DFT results

Compound  System  Theory  Remark  ΔΔE_ads vs. clean surface (positive = weaker binding) [eV]
HCOOH adsorbed on Ru(10-15) precovered with 2.4 Me-amd per nm²  1.69 nm² cell, Me-amd: N,N'-dimethylacetamidinate  optB88-vdW//rev-vdW-DF2  the same calculation in rev-vdW-DF2 missed its lab check on clean surfaces; an adsorbed state may be short-lived; the clean surface's cell may differ in width  0.45
CH3CH2OH* on Mo(110) with C5H5 preadsorbed at 2.3 nm⁻²  cell cross-section 1.75 nm^2  r2SCAN+rVV10//rev-vdW-DF2  the same calculation in rev-vdW-DF2 missed its lab check on clean surfaces; the clean surface's cell may differ in width  0.18